| formula | space group | case | functional | remark | result |
|---|---|---|---|---|---|
| CoNi2Si6 | Immm, no. 71 | iron replacing cobalt, 1 in 4 | r2SCAN | - | electronic DOS in a window of about ±0.4 eV centered on the Fermi energy 0.153 states/eV per atom |
| TaWCN | Pmm2 | - | r2SCAN+rVV10 | - | electronic DOS in a window of about ±0.4 eV centered on the Fermi energy 0.099 states/eV per atom |
| PtAl2 | I4/mmm, no. 139 | palladium replacing platinum, under +1% of biaxial strain in the (001) plane, 1 in 8 | PBEsol | - | electronic DOS in a window of about ±0.4 eV centered on the Fermi energy 0.402 states/eV per atom |
| Li4Rh2HgSi | R3m, no. 160 | - | LDA | - | electronic DOS in a window of about ±0.4 eV centered on the Fermi energy 0.384 states/eV per atom |
| SnGe9 | Cm, no. 8 | neutral interstitial oxygen, 30-atom cell | PBEsol | - | electronic DOS in a window of about ±0.4 eV centered on the Fermi energy 0.061 states/eV per atom |
| Mo3Re | P4/mmm, no. 123 | tantalum replacing molybdenum (next to 8 Mo), 16.7% Ta | LDA | - | electronic DOS in a window of about ±0.4 eV centered on the Fermi energy 0.736 states/eV per atom |
| PbSiSn2 | Cm, no. 8 | - | vdW-DF-C09 | - | electronic DOS in a window of about ±0.4 eV centered on the Fermi energy 0.137 states/eV per atom; alloy formation enthalpy from the Cm parent compounds SiSn and PbSn 54.62 meV per atom |
| Hf3ZrN4 | P4/mmm, no. 123 | oxygen replacing nitrogen (next to 2 Hf and 4 Zr), 1 in 16 | TPSS | - | electronic DOS in a window of about ±0.4 eV centered on the Fermi energy 0.328 states/eV per atom |
| Si3C2 | R3m, no. 160 | boron replacing carbon (site 4 of 4), 6.25% B | GFN1-xTB (tight binding) | - | electronic DOS in a window of about ±0.4 eV centered on the Fermi energy 0.101 states/eV per atom |
| NbRuAl2 | I-4m2, no. 119 | zirconium replacing niobium, 12.5% Zr | PBEsol | - | electronic DOS in a window of about ±0.4 eV centered on the Fermi energy 0.467 states/eV per atom |
| L21 TiFe2Sn | - | - | PBE | - | electronic DOS in a window of about ±0.4 eV centered on the Fermi energy 0.371 states/eV per atom |
| beta-LuAlB4 | - | - | PBEsol | doubtful | electronic DOS in a window of about ±0.4 eV centered on the Fermi energy 0.121 states/eV per atom |
| Au5CuSn6 | R-3, no. 148 | zinc replacing gold (site 2 of 3), 20% Zn | LDA (VWN) | - | electronic DOS in a window of about ±0.4 eV centered on the Fermi energy 0.386 states/eV per atom |
| MoRe3S4Te4 | R3m, no. 160 | antimony replacing tellurium (next to 3 Re), 1 in 8 | PBE | doubtful: the average over energy may be far from the value at the Fermi level itself, and can even change the other way | electronic DOS in a window of about ±0.4 eV centered on the Fermi energy 0.269 states/eV per atom |
| Co3NiFe8 | Pm-3m, no. 221 | - | PBEsol | - | electronic DOS in a window of about ±0.4 eV centered on the Fermi energy 0.903 states/eV per atom; spin polarization ratio near the Fermi energy -51.09 %; maximum local spin moment 2.674 μ_B |
| NbW2S6 | - | 2D form | optB88-vdW | - | electronic DOS in a window of about ±0.4 eV centered on the Fermi energy 0.321 states/eV per atom |